Simulation summary

Mn2FeNi intermetallic in P4mm, #99 / LDA (remark: doubtful: it includes the strain energy of another functional's geometry) / formation energy from the elements 0.0 eV per atom
In4AsP2N in P-42m, #111 / GFN1-xTB (tight binding) / polycrystalline longitudinal elastic wave velocity vl 4.152 km s⁻¹ / transverse elastic wave velocity in the polycrystal 1.942 km s⁻¹ / ΘD (elastic) 224.8 K
K2BrCl in P4/mmm, #123, neutral vacancy on the Cl sublattice, simulation box of 32 atoms / PBEsol / calculated width of the largest electronic gap close to EF 3.887 eV / calculated occupied-unoccupied gap 0.143 eV
HfMoFe2Sb2 in R3m, (11-20) surface, 8.4 Å film / PBEsol (remark: doubtful) / calculated band gap 0.0 eV
Al4GaAs3Sb2 in R3m, #160 / LDA / calculated direct gap Eg,dir 0.261 eV
MoTaCN in P-6m2, #187, (11-20) surface, 9.0 Å thick / PBEsol / mean distance to the closest neighbouring atom 2.054 Å / z_max − z_min of the slab's atomic positions 7.803 Å / minimum distance between any two atoms 2.006 Å
gallium aluminum arsenide GaAlAs2 in P1, #1 / HSE06@PBE / calculated width of the largest electronic gap close to EF 1.965 eV / calculated occupied-unoccupied gap 1.965 eV
CdZnS2 in P-4m2, neutral O interstitial, 32-atom cell, from the pure elements / PBEsol / energy of formation -0.1 eV